rev-vdW-DF2 on r2SCAN+rVV10 geometries run on one C atom on free-standing monolayer 1H-WS2 with two S vacancies, one in each face and as close as they can be (remark: r2SCAN+rVV10 missed the one such barrier measured; bonds of the sheet break open; partly strain, at r2SCAN+rVV10's lattice constant) finished: transition-state energy for permeation relative to the free atom = -7.41 eV, energy relative to an adatom on the pristine sheet, at the transition state for passing through = -5.57 eV
RPBE-D3(0) on r2SCAN+rVV10 geometries run on one Si atom on free-standing graphene with a six-carbon vacancy (one hexagon) functionalized with 6 F atoms, one per rim carbon (remark: r2SCAN+rVV10 missed the one such barrier measured; partly strain, at r2SCAN+rVV10's lattice constant) finished: transition-state energy for permeation relative to the free atom = -0.72 eV, energy relative to an adatom on the pristine sheet, at the transition state for passing through = -0.29 eV
RPBE-D3(0) on r2SCAN+rVV10 geometries run on one O atom on free-standing graphene with a four-atom hole (one C and its three neighbours) whose 6 rim atoms each carry one H (remark: r2SCAN+rVV10 missed the one such barrier measured; partly strain, at r2SCAN+rVV10's lattice constant) finished: transition-state energy for permeation relative to the free atom = -1.98 eV, energy of the penetration transition state referenced to ½ O2 = 0.91 eV, energy relative to an adatom on the pristine sheet, at the transition state for passing through = -0.16 eV
r2SCAN+rVV10 run on single Au atom on free-standing ML 1H-MoSe2 with a pair of nearest-neighbour vacant Se columns (remark: this method missed its lab check) finished: transition-state energy for penetration relative to the free atom = -2.44 eV, transition-state energy of through-layer migration, bulk gold as reference = 1.37 eV, transition-state energy for passing through the sheet, relative to an adatom on the pristine sheet = -1.41 eV